- Si (silicon) (Fd-3m), Sb_Si at the 90° Shockley partial, Burgers vector 1/6⟨112⟩, line along ⟨110⟩, glide plane (111), core structure: glide set, with the double-period reconstruction, one defect per 15.4 Å of line: HSE06 on r2SCAN geometries (remark: the same calculation in r2SCAN missed its lab check) binding energy to the dislocation (positive if they attract, Fermi level 0.09 eV above the valence band) 0.28 eV, binding energy to the dislocation (positive if they attract, Fermi level 0.97 eV above the valence band) 0.28 eV